First-principles data

LuAlF6 (P312) | r²SCAN, of the electrons alone, at long wavelengths | refractive index 1.455 | birefringence 0.018
P<sub>2</sub>O<sub>3</sub>S<sub>2</sub> (R3, #146), gap: G0W0 | the Bethe-Salpeter equation (on r²SCAN's bands) | binding energy of the lowest singlet exciton by the Bethe-Salpeter equation 1.064 eV | height of the first bright exciton above the lowest singlet 137 meV | separation of the lowest singlet from the first that isn't dark 38 meV | total oscillator strength of the first bright exciton 0.29 per nm³ | best-polarised oscillator strength of the first bright exciton 0.4 per nm³ | height of the lowest singlet exciton above the lowest triplet 604.0 meV
VLiCs<sub>2</sub>O<sub>4</sub> (Pmn2<sub>1</sub>, #31), wavelength: 1064 | crystal optics for second-harmonic generation (r²SCAN+rVV10's bands, shifted to HSE06's gap) | birefringence at 1064 nm 0.015 | shortest phase-matched harmonic 771 nm
MgCa<sub>2</sub>N<sub>2</sub> (Cmc2<sub>1</sub>, #36) | r²SCAN+rVV10 | net moment 0.00 μB/atom
calcium metaphosphate (Pbca, #61), no spin | r2SCAN | calculated band gap 6.41 eV
cesium tellurite (P-3, #147) | r2SCAN | volume 26.6 Å³/atom
CsRb(N3)2 (R-3m), window: 100 400 | r2SCAN | strongest Raman line between 100 and 400 cm⁻¹ 113 cm⁻¹ | scattering efficiency of the strongest Raman line between 100 and 400 cm⁻¹ 1023.8 10⁻⁹ per cm and steradian | scattering efficiency of all the Raman lines between 100 and 400 cm⁻¹, longitudinal ones aside 1025.3 10⁻⁹ per cm and steradian | share of the strongest Raman line between 100 and 400 cm⁻¹ in the spectrum's area 94 % | highest vibration at Γ, without the longitudinal shift 2201 cm⁻¹
YRh2Zn (P4/mmm) | r2SCAN | density 9.19 g/cm³ | energy above competing phases 14 meV/atom | cohesive energy 4.79 eV/atom | states at Fermi level 0.38 per eV per atom
sodium hexafluoroyttrate (R3, #146) | r2SCAN | static permittivity 5.2
tellurobismuthite (bismuth telluride) | optB86b-vdW | density 7.59 g/cm³ | energy above competing phases -47 meV/atom; vs observed: density = 7.7 g/cm³ (300 K)
rubidium hexafluoroplumbate (P31c, #159) | r2SCAN (remark: without LO-TO splitting) | top optical phonon 509 cm-1
Cs2NbO2N (Pnma) | G0W0@r²SCAN, before the exciton | calculated band gap by G0W0, before the exciton 4.31 eV